Relaxed structures from a DFT study of SiBr2I adsorbed on Mo/Si-terminated tetragonal MoSi2(110)

They can include metastable forms and reference structures, such as a clean host or a free molecule. Learned potentials proposed many of the starting structures, and made any amorphous part.

A slab (Br2IMo28Si57), relaxed in rev-vdW-DF2 with the first 42 atoms held:
88
Lattice="12.0174 0 0 -6.0044 10.4182 0 0 0 25" pbc="T T F"
Si 10.746 0.245 6
Mo 8.155 0.744 6
Si 5.564 1.243 6
Si 3.021 1.733 6
Mo 0.43 2.232 6
Si 9.857 2.732 6
Si 7.314 3.222 6
Mo 4.723 3.721 6
Si 2.132 4.22 6
Si -0.411 4.71 6
Mo -3.002 5.209 6
Si 6.424 5.708 6
Si 3.881 6.198 6
Mo 1.29 6.697 6
Si -1.301 7.197 6
Si -3.844 7.686 6
Mo 5.583 8.186 6
Si 2.992 8.685 6
Si 0.449 9.175 6
Mo -2.142 9.674 6
Si -4.733 10.173 6
Mo 0 0 8.274
Si 9.426 0.499 8.274
Si 6.884 0.989 8.274
Mo 4.293 1.488 8.274
Si 1.702 1.988 8.274
Si -0.841 2.477 8.274
Mo 8.585 2.977 8.274
Si 5.994 3.476 8.274
Si 3.451 3.966 8.274
Mo 0.86 4.465 8.274
Si -1.731 4.964 8.274
Si 7.744 5.454 8.274
Mo 5.153 5.953 8.274
Si 2.562 6.452 8.274
Si 0.019 6.942 8.274
Mo -2.572 7.441 8.274
Si 6.854 7.941 8.274
Si 4.312 8.431 8.274
Mo 1.721 8.93 8.274
Si -0.871 9.429 8.274
Si -3.413 9.919 8.274
Mo 8.153 0.727 10.531
Mo 0.433 2.259 10.548
Mo 4.733 3.724 10.514
Mo 9.014 5.207 10.52
Si 3.907 6.188 10.53
Mo 1.284 6.698 10.505
Si -1.322 7.198 10.538
Mo 5.582 8.171 10.538
Mo -2.146 9.671 10.511
Si 10.749 0.253 10.577
Si 5.566 1.237 10.564
Si 3.019 1.731 10.572
Si 9.86 2.728 10.583
Si 7.317 3.216 10.569
Si 2.139 4.224 10.559
Si -0.423 4.716 10.566
Si 6.439 5.699 10.578
Si -3.854 7.689 10.573
Si 2.996 8.693 10.574
Si 0.443 9.176 10.578
Si -4.737 10.178 10.573
Si 2.62 6.484 12.648
Mo 0.004 0.014 12.729
Mo 4.296 1.483 12.716
Mo 8.583 2.973 12.723
Si -0.057 6.933 12.727
Mo -2.585 7.433 12.711
Si 6.909 0.997 12.843
Si 5.981 3.448 12.822
Si 3.464 3.906 12.786
Mo 0.918 4.563 12.791
Si 7.767 5.449 12.839
Mo 5.114 5.934 12.772
Si 4.361 8.476 12.834
Mo 1.696 8.878 12.778
Si -0.92 9.43 12.814
Si -3.397 9.906 12.829
Si 9.384 0.508 12.85
Si 1.677 1.998 12.872
Si -0.79 2.501 12.889
Si -1.767 4.962 12.866
Si 6.809 7.942 12.868
Si 1.513 5.479 15.01
Br 1.385 8.038 15.35
I 4.286 5.711 15.52
Br 0.834 4.93 17.099

A slab (Br2IMo28Si57), relaxed in rev-vdW-DF2 with the first 42 atoms held:
88
Lattice="12.0174 0 0 -6.0044 10.4182 0 0 0 25" pbc="T T F"
Si 10.746 0.245 6
Mo 8.155 0.744 6
Si 5.564 1.243 6
Si 3.021 1.733 6
Mo 0.43 2.232 6
Si 9.857 2.732 6
Si 7.314 3.222 6
Mo 4.723 3.721 6
Si 2.132 4.22 6
Si -0.411 4.71 6
Mo -3.002 5.209 6
Si 6.424 5.708 6
Si 3.881 6.198 6
Mo 1.29 6.697 6
Si -1.301 7.197 6
Si -3.844 7.686 6
Mo 5.583 8.186 6
Si 2.992 8.685 6
Si 0.449 9.175 6
Mo -2.142 9.674 6
Si -4.733 10.173 6
Mo 0 0 8.274
Si 9.426 0.499 8.274
Si 6.884 0.989 8.274
Mo 4.293 1.488 8.274
Si 1.702 1.988 8.274
Si -0.841 2.477 8.274
Mo 8.585 2.977 8.274
Si 5.994 3.476 8.274
Si 3.451 3.966 8.274
Mo 0.86 4.465 8.274
Si -1.731 4.964 8.274
Si 7.744 5.454 8.274
Mo 5.153 5.953 8.274
Si 2.562 6.452 8.274
Si 0.019 6.942 8.274
Mo -2.572 7.441 8.274
Si 6.854 7.941 8.274
Si 4.312 8.431 8.274
Mo 1.721 8.93 8.274
Si -0.871 9.429 8.274
Si -3.413 9.919 8.274
Mo 8.161 0.737 10.523
Mo 0.434 2.228 10.513
Mo 4.722 3.709 10.53
Mo -2.999 5.224 10.528
Mo 1.3 6.7 10.524
Mo 5.579 8.189 10.529
Si 0.456 9.174 10.54
Mo -2.16 9.675 10.503
Si 10.742 0.246 10.58
Si 5.562 1.247 10.565
Si 3.014 1.735 10.574
Si 9.862 2.731 10.563
Si 7.319 3.231 10.563
Si 2.14 4.217 10.573
Si -0.407 4.702 10.566
Si 6.423 5.712 10.573
Si 3.879 6.197 10.582
Si -1.3 7.192 10.566
Si -3.853 7.688 10.572
Si 3.003 8.683 10.57
Si -4.741 10.173 10.564
Mo 8.596 2.989 12.713
Mo 0.869 4.449 12.718
Mo 5.154 5.96 12.728
Si -0.896 9.423 12.663
Mo 6.012 10.415 12.726
Si 6.939 1.046 12.789
Mo 4.338 1.451 12.777
Si 1.688 1.972 12.834
Si -0.811 2.466 12.825
Si 5.99 3.519 12.82
Si -1.74 4.936 12.815
Si 7.769 5.453 12.837
Si 0.053 6.88 12.803
Mo -2.526 7.454 12.775
Si 6.84 7.943 12.842
Mo 1.626 8.959 12.78
Si -3.421 9.925 12.807
Si 9.394 0.51 12.871
Si 3.492 3.969 12.854
Si 2.527 6.46 12.881
Si 4.312 8.435 12.86
Si 0.611 9.26 15.031
Br 5.143 0.945 15.361
I -1.678 7.68 15.519
Br 1.498 9.228 17.108

A slab (Br2IMo28Si57), relaxed in rev-vdW-DF2 with the first 42 atoms held:
88
Lattice="12.0174 0 0 -6.0044 10.4182 0 0 0 25" pbc="T T F"
Si 10.746 0.245 6
Mo 8.155 0.744 6
Si 5.564 1.243 6
Si 3.021 1.733 6
Mo 0.43 2.232 6
Si 9.857 2.732 6
Si 7.314 3.222 6
Mo 4.723 3.721 6
Si 2.132 4.22 6
Si -0.411 4.71 6
Mo -3.002 5.209 6
Si 6.424 5.708 6
Si 3.881 6.198 6
Mo 1.29 6.697 6
Si -1.301 7.197 6
Si -3.844 7.686 6
Mo 5.583 8.186 6
Si 2.992 8.685 6
Si 0.449 9.175 6
Mo -2.142 9.674 6
Si -4.733 10.173 6
Mo 0 0 8.274
Si 9.426 0.499 8.274
Si 6.884 0.989 8.274
Mo 4.293 1.488 8.274
Si 1.702 1.988 8.274
Si -0.841 2.477 8.274
Mo 8.585 2.977 8.274
Si 5.994 3.476 8.274
Si 3.451 3.966 8.274
Mo 0.86 4.465 8.274
Si -1.731 4.964 8.274
Si 7.744 5.454 8.274
Mo 5.153 5.953 8.274
Si 2.562 6.452 8.274
Si 0.019 6.942 8.274
Mo -2.572 7.441 8.274
Si 6.854 7.941 8.274
Si 4.312 8.431 8.274
Mo 1.721 8.93 8.274
Si -0.871 9.429 8.274
Si -3.413 9.919 8.274
Mo 8.152 0.725 10.543
Mo 0.432 2.251 10.535
Mo 4.725 3.722 10.517
Mo -3.003 5.209 10.521
Si 3.899 6.198 10.542
Mo 1.29 6.697 10.512
Si -1.317 7.202 10.543
Mo 5.59 8.187 10.513
Mo -2.148 9.679 10.511
Si 10.745 0.249 10.58
Si 5.565 1.242 10.582
Si 3.02 1.738 10.573
Si 9.855 2.728 10.578
Si 7.316 3.213 10.575
Si 2.136 4.222 10.578
Si -0.416 4.712 10.58
Si 6.432 5.706 10.569
Si -3.849 7.691 10.568
Si 3.007 8.679 10.56
Si 0.433 9.174 10.559
Si -4.735 10.181 10.568
Mo 0.004 0.007 12.724
Mo 4.288 1.492 12.73
Mo 8.581 2.963 12.732
Mo 5.162 5.962 12.713
Si 2.614 6.456 12.736
Si -0.025 6.964 12.735
Mo -2.574 7.453 12.713
Mo 1.707 8.861 12.748
Si 1.671 2 12.847
Si -0.805 2.475 12.847
Si 5.973 3.479 12.831
Si 3.495 3.962 12.822
Mo 0.872 4.523 12.776
Si -1.779 4.962 12.83
Si 7.777 5.448 12.84
Si 6.829 7.95 12.828
Si 4.353 8.436 12.84
Si -0.909 9.445 12.837
Si -3.399 9.922 12.822
Si 9.382 0.484 12.878
Si 6.913 0.957 12.877
Si 1.583 8.192 15.123
I 1.049 5.377 15.515
Br 3.419 8.246 16.477
Br -0.12 8.909 16.463

A slab (Br2IMo28Si57), relaxed in rev-vdW-DF2 with the first 42 atoms held:
88
Lattice="12.0174 0 0 -6.0044 10.4182 0 0 0 25" pbc="T T F"
Si 10.746 0.245 6
Mo 8.155 0.744 6
Si 5.564 1.243 6
Si 3.021 1.733 6
Mo 0.43 2.232 6
Si 9.857 2.732 6
Si 7.314 3.222 6
Mo 4.723 3.721 6
Si 2.132 4.22 6
Si -0.411 4.71 6
Mo -3.002 5.209 6
Si 6.424 5.708 6
Si 3.881 6.198 6
Mo 1.29 6.697 6
Si -1.301 7.197 6
Si -3.844 7.686 6
Mo 5.583 8.186 6
Si 2.992 8.685 6
Si 0.449 9.175 6
Mo -2.142 9.674 6
Si -4.733 10.173 6
Mo 0 0 8.274
Si 9.426 0.499 8.274
Si 6.884 0.989 8.274
Mo 4.293 1.488 8.274
Si 1.702 1.988 8.274
Si -0.841 2.477 8.274
Mo 8.585 2.977 8.274
Si 5.994 3.476 8.274
Si 3.451 3.966 8.274
Mo 0.86 4.465 8.274
Si -1.731 4.964 8.274
Si 7.744 5.454 8.274
Mo 5.153 5.953 8.274
Si 2.562 6.452 8.274
Si 0.019 6.942 8.274
Mo -2.572 7.441 8.274
Si 6.854 7.941 8.274
Si 4.312 8.431 8.274
Mo 1.721 8.93 8.274
Si -0.871 9.429 8.274
Si -3.413 9.919 8.274
Mo 8.153 0.747 10.512
Mo 4.72 3.708 10.521
Mo 9.011 5.207 10.507
Mo 1.288 6.687 10.523
Mo 5.585 8.199 10.525
Mo -2.139 9.685 10.522
Si 10.74 0.245 10.581
Si 5.575 1.241 10.575
Si 3.036 1.731 10.561
Mo 0.43 2.232 10.563
Si 9.846 2.734 10.557
Si 7.308 3.224 10.565
Si 2.134 4.226 10.576
Si -0.416 4.711 10.58
Si 6.425 5.71 10.559
Si 3.881 6.202 10.559
Si -1.302 7.195 10.563
Si -3.846 7.684 10.565
Si 2.991 8.685 10.564
Si 0.447 9.174 10.563
Si -4.735 10.167 10.576
Mo 8.576 2.983 12.716
Mo 5.154 5.958 12.703
Mo -2.572 7.44 12.712
Mo 1.715 8.925 12.71
Si 9.375 0.497 12.823
Si 6.92 0.986 12.828
Mo 4.302 1.488 12.785
Si 1.722 1.977 12.805
Si -0.888 2.488 12.788
Si 5.975 3.506 12.82
Si 3.497 3.997 12.807
Mo 0.852 4.486 12.789
Si -1.774 4.975 12.812
Si 7.762 5.455 12.822
Si 2.547 6.478 12.824
Si 0.037 6.968 12.814
Si 6.828 7.917 12.826
Si 4.321 8.404 12.815
Si -0.893 9.406 12.821
Si -3.383 9.884 12.804
Mo 5.995 10.403 12.792
Si 1.524 2.007 15.178
Br 11.932 0.101 15.501
Br 0.738 4.378 15.491
I 4.33 1.494 15.657

A slab (Br2IMo28Si57), relaxed in rev-vdW-DF2 with the first 42 atoms held:
88
Lattice="12.0174 0 0 -6.0044 10.4182 0 0 0 25" pbc="T T F"
Si 10.746 0.245 6
Mo 8.155 0.744 6
Si 5.564 1.243 6
Si 3.021 1.733 6
Mo 0.43 2.232 6
Si 9.857 2.732 6
Si 7.314 3.222 6
Mo 4.723 3.721 6
Si 2.132 4.22 6
Si -0.411 4.71 6
Mo -3.002 5.209 6
Si 6.424 5.708 6
Si 3.881 6.198 6
Mo 1.29 6.697 6
Si -1.301 7.197 6
Si -3.844 7.686 6
Mo 5.583 8.186 6
Si 2.992 8.685 6
Si 0.449 9.175 6
Mo -2.142 9.674 6
Si -4.733 10.173 6
Mo 0 0 8.274
Si 9.426 0.499 8.274
Si 6.884 0.989 8.274
Mo 4.293 1.488 8.274
Si 1.702 1.988 8.274
Si -0.841 2.477 8.274
Mo 8.585 2.977 8.274
Si 5.994 3.476 8.274
Si 3.451 3.966 8.274
Mo 0.86 4.465 8.274
Si -1.731 4.964 8.274
Si 7.744 5.454 8.274
Mo 5.153 5.953 8.274
Si 2.562 6.452 8.274
Si 0.019 6.942 8.274
Mo -2.572 7.441 8.274
Si 6.854 7.941 8.274
Si 4.312 8.431 8.274
Mo 1.721 8.93 8.274
Si -0.871 9.429 8.274
Si -3.413 9.919 8.274
Mo 8.162 0.745 10.513
Mo 0.424 2.237 10.511
Mo 4.72 3.702 10.543
Mo -3 5.227 10.535
Mo 1.293 6.698 10.517
Mo 5.582 8.186 10.521
Si 0.467 9.174 10.542
Mo -2.142 9.674 10.512
Si -4.749 10.179 10.543
Si 10.74 0.249 10.568
Si 5.579 1.238 10.559
Si 3.005 1.733 10.559
Si 9.855 2.74 10.568
Si 7.313 3.225 10.58
Si 2.133 4.219 10.582
Si -0.412 4.715 10.573
Si 6.423 5.704 10.578
Si 3.883 6.19 10.575
Si -1.296 7.199 10.578
Si -3.849 7.688 10.58
Si 3 8.682 10.569
Mo -0.001 0.011 12.713
Mo 4.279 1.42 12.748
Mo 8.589 2.983 12.724
Mo 0.855 4.469 12.73
Mo 5.148 5.939 12.732
Mo 1.729 8.939 12.713
Si -0.819 9.433 12.736
Si -3.458 9.94 12.735
Si 9.401 0.508 12.829
Si 6.925 0.994 12.84
Si 1.664 2.003 12.838
Si -0.827 2.48 12.822
Si -1.761 4.976 12.846
Si 7.78 5.451 12.847
Si 2.54 6.456 12.832
Si 0.063 6.939 12.822
Mo -2.561 7.499 12.776
Si 6.806 7.938 12.829
Si 4.344 8.425 12.84
Si 5.95 3.461 12.879
Si 3.481 3.934 12.876
Si 4.16 0.747 15.12
I -2.384 8.355 15.514
Br 6 0.8 16.468
Br 2.467 1.468 16.471
